Calculated properties

We ran HSE06 on r2SCAN geometries on an O atom (bonded to 1 In, 1 Ga and 1 Zn at 1.84 to 2.09 Å) in amorphous InGaZnO_x (In/Ga/Zn molar ratio 1/1/2) (defect-free, quenched sample 1) (remark: such values missed their lab check; a learned potential made the glass) and found that its nuclear quadrupole coupling constant C_Q of ¹⁷O is 6.14 MHz.

We ran r²SCAN on a C dopant on an Al site adjacent to a N dopant on an O site (C_Al–N_O) in α-alumina (charge -2) (remark: such values missed their lab check, which had only other elements) and found that its Al 2p EB(defective) − EB(pristine) in the initial-state picture for an atom 2.2 Å from the defect centre is -0.62 eV, its Al 2p EB(defective) − EB(pristine) in the initial-state picture for an atom 2.3 Å from the defect centre is -0.60 eV, its Al 2p EB(defective) − EB(pristine) in the initial-state picture for an atom 2.4 Å from the defect centre is -0.42 eV, its Al 2p EB(defective) − EB(pristine) in the initial-state picture for an atom 3.3 Å from the defect centre is -1.33 eV and its Al 2p EB(defective) − EB(pristine) in the initial-state picture for an atom 3.7 Å from the defect centre is -1.14 eV.

When the HCOOH/α-MoO3(010) adsorption system, bare surface (coverage 0.77 per nm², intact) is calculated with r2SCAN+rVV10, the adsorption energy, negative when adsorption is favourable is -0.50 eV.

When a Ga vacancy near the interface of Al2O3 on GaN(0001) (4.2 Å into the GaN from interface 2, the N face, (000-1), of GaN against Al2O3, at a site bonded to 4 N) is calculated with HISS (remark: one site in one model; the defect moves or rebonds away from this site; includes a wider rearrangement of the stack; not converged with the cell's size; the same calculation in HSE06 missed its lab check), the ε(+3/0) − E_VBM, GaN is 1.29 eV.

When the bond scission of adsorbed CH3C(O)NCH that gives CH3C(O)NC* and H* on ruthenium (0001) is calculated with RPBE//rev-vdW-DF2 (remark: not checked against measurements), the reaction energy with each species adsorbed separately is -0.44 eV.

We ran transition-state theory on r2SCAN+rVV10 on the reaction SiMe2(NMe2)2 → SiMe2(NMe2)* + NMe2* (SiMe2(NMe2)2 = bis(dimethylamino)dimethylsilane) on clean copper (111) surface (0.88 nm² cell, gas at 10 Pa) (remark: this method missed its lab check on sticking probabilities; a lower path may exist; crowded by its periodic images; with estimated vibrations) and found that its log10 of the pre-exponential factor for the reaction from the adsorbed state in s⁻¹ at 250 °C is 12.0 and its log10(k/s⁻¹) from the adsorbed state at 250 °C is -1.0.

We ran PBE0-D3(BJ)//ωB97X-D3(BJ) on the gas-phase ion-pair formation e⁻ + SbClBr → SbBr⁺ + Cl⁻ + e⁻ (remark: not checked against measurements) and found that its 0 K thermochemical threshold energy is 7.95 eV.

When an In atom (bonded to 5 O; 2.54 Å from the defect) at interstitial H (charge +1; as a hydroxyl; nearest metals In at 2.5 Å, In at 2.7 Å, Ga at 2.7 Å, In at 2.8 Å and In at 2.9 Å) in amorphous InGaZnO_x (In/Ga/Zn molar ratio 10/1/1) is calculated with HSE06 on r2SCAN geometries (remark: such values missed their lab check, which had only other elements; a learned potential made the glass; includes a lasting rearrangement of the glass), the ¹¹⁵In quadrupolar coupling constant C_Q is 276 MHz.